Calculated properties

Task: estimate the DFT-r2SCAN result for the 12 O atoms (those within 4 Å of the defect) at an O vacancy (charge +2; the missing O was bonded to 4 In; nearest metals In at 2.3 Å, In at 2.3 Å, In at 2.3 Å, In at 2.5 Å and In at 3.3 Å) in amorphous In-Zn oxide (In:Zn = 1:1) (remark: not checked against measurements; a learned potential made the glass; the structure isn't a minimum in HSE06; includes a lasting rearrangement of the glass; without the cell's charged background, about 0.2 eV higher per unit of positive charge).
Answer: mean initial-state chemical shift in O 1s binding energy with respect to the same sites in the defect-free host 0.04 eV

Q: What does optB88-vdW//r2SCAN+rVV10 give for the reaction [C4H9S]* + HfCp2Cl2 → Cl* + [C4H9S]Hf(C5H5)2Cl (HfCp2Cl2 = dichlorobis(cyclopentadienyl)hafnium) at a full inhibitor layer of butanethiol (bound by BuSH + OH* → C4H9S* + H2O; 3.3 per nm²) on amorphous HfO2 with 6.7 OH per nm² (1.19 nm² cell) (remark: not checked against measurements; an unconfirmed saddle; one patch of a glass that a learned potential made)?
A: The saddle-point energy relative to the isolated reactants is -0.09 eV and the ETS − EIS, with the adsorbed state as initial state (IS) is 0.94 eV.